The (21-1) face of rooseveltite (BiAsO4) was studied in r2SCAN, where its surface energy per unit area equals 0.45 J m-2.

Within r2SCAN+rVV10, the (01-12) face of Ca12Bi8Sc11NbS16 in P-3m1, #164 is found to have a surface energy per unit area of 0.63 J m-2.

Within r2SCAN, the (0001) surface of MgNi3Cu2 in R3m is found to have a surface energy per unit area of 1.67 J m-2.

The (0001) face of LuPtAs in P-6m2, #187 was studied in r2SCAN, where its surface energy per unit area equals 1.32 J m-2.

Within r2SCAN+rVV10, the (110) face of BiZnO2Cl in P2_1/m, #11 is found to have a surface energy per unit area of 0.53 J m-2.

The (0001) face of WMo2C2O2 in R-3m, #166 was studied in PBEsol, where its surface energy per unit area equals 9.58 J m-2.

Within r2SCAN, the (10-13) face of YCuSb in P6_3/mmc, #194 is found to have a surface energy per unit area of 1.14 J m-2.

Within r2SCAN+rVV10, the (10-14) face of TlInSeS in R3m, #160 is found to have a surface energy per unit area of 0.38 J m-2.

The (100) face of Li3NbS4 in I4_1/amd, #141 was studied in r2SCAN+rVV10, where its surface energy per unit area equals 0.49 J m-2.

Within r2SCAN, the (14-50) surface of Ti6TaRu7 in R-3 is found to have a surface energy per unit area of 2.73 J m-2.

Within r2SCAN+rVV10, the (010) face of CdS2 in P2_1/c, #14 is found to have a surface energy per unit area of 0.49 J m-2.

Within r2SCAN+rVV10, the (120) face of CaIn2SnN4 in Pmn2_1, #31 is found to have a surface energy per unit area of 1.52 J m-2.

The (010) face of La2Hg5Sn3 in Cmmm, #65 was studied in r2SCAN, where its surface energy per unit area equals 0.43 J m-2.

The (0001) face of Cs2Pt2In in P-3m1, #164 was studied in r2SCAN+rVV10, where its surface energy per unit area equals 0.10 J m-2.

Within r2SCAN, the (110) face of KCu15InGa8Al7Te32 in P1, #1 (remark: may be polar) is found to have a surface energy per unit area of 0.34 J m-2.

The (0001) surface of CoAlTe3 in R3m (no spin) was studied in r2SCAN+rVV10 (remark: may be polar), where its surface energy per unit area equals 0.21 J m-2.

The (021) face of orthorhombic perovskite ScAlO3 was studied in r2SCAN, where its surface energy per unit area equals 1.83 J m-2.

The (123) face of LiCu2SbS4 in I-4, #82 was studied in r2SCAN+rVV10 (remark: may be polar), where its surface energy per unit area equals 0.57 J m-2.

Within r2SCAN, the (0001) face of Hg7Si12O24 in P6/mmm, #191 is found to have a surface energy per unit area of 0.04 J m-2.

Within r2SCAN, the (110) face of kravtsovite (PdAg2S) is found to have a surface energy per unit area of 0.60 J m-2.

Within r2SCAN+rVV10, the (110) face of Sr3Bi2Si3S12 in Ia-3d, #230 is found to have a surface energy per unit area of 0.67 J m-2.

The (001) face of CaMgCl4 in P2/m, #10 was studied in r2SCAN+rVV10, where its surface energy per unit area equals 0.40 J m-2.

The (110) surface of CuZn14InS16 in I-42m was studied in r2SCAN, where its surface energy per unit area equals 0.54 J m-2.

Within r2SCAN, the (110) face of CuZn2NiS4 in I-42m, #121 is found to have a surface energy per unit area of 0.60 J m-2.

The (-111) surface of Ge7Si9 in P1 was studied in r2SCAN, where its surface energy per unit area equals 1.36 J m-2.

Within r2SCAN, the (310) face of Hf3Ge in I-4, #82 is found to have a surface energy per unit area of 2.04 J m-2.

The (01-15) face of Pt2Bi3 in R-3, #148 was studied in r2SCAN, where its surface energy per unit area equals 0.64 J m-2.

Within r2SCAN+rVV10, the (230) face of AgCdBeAlS4 in Pc, #7 (remark: perhaps lowered by a distortion) is found to have a surface energy per unit area of 0.58 J m-2.

The (10-12) surface of Sc2CSe in P63/mmc was studied in r2SCAN, where its surface energy per unit area equals 1.32 J m-2.

The (211) surface of Ca3SbN in Pm-3m was studied in r2SCAN, where its surface energy per unit area equals 1.07 J m-2.

The (100) face of Ga2Si2O7 in C2/c, #15 was studied in r2SCAN, where its surface energy per unit area equals 0.87 J m-2.

The (001) face of CePa3C4 in P4/mmm, #123 was studied in r2SCAN+rVV10, where its surface energy per unit area equals 1.25 J m-2.